First-principles data

crystal  case  functional  remark  average cation Bader charge in cation layer 1 from the surface (averaged over both surfaces) [e]  average cation Bader charge in cation layer 2 from the surface (averaged over both surfaces) [e]  average cation Bader charge in cation layer 3 from the surface (averaged over both surfaces) [e]
isolated slab with 6 metal-atom layers built from bulk P21/c ZrO2 in the (-101) orientation  pristine surface  r²SCAN+rVV10  not checked against measurements  2.59  2.66  2.67